DFT results

crystal	space group	case	functional	calculated band gap [eV]
CaCuAl₄Ge₂	R3̄m, #166	keeping the CaAuAl₄Ge₂ lattice	PBEsol	0.00